DFT results

Compound & Symmetry & System & Theory & S at carrier concentration 1e+18 cm⁻³ and T = 900 K [uV/K] & S at carrier concentration 1e+19 cm⁻³ and T = 900 K [uV/K] & S at carrier concentration 1e+20 cm⁻³ and T = 900 K [uV/K] & S at carrier concentration 1e+21 cm⁻³ and T = 900 K [uV/K] \\
\hline
BaAg2GeSe3S & P1 & electrons & HSE06+SOC & -566 & -371 & -187 & -76 \\
MoSeS & #164 & holes in the valence band & HSE06+SOC & 599 & 415 & 220 & 66 \\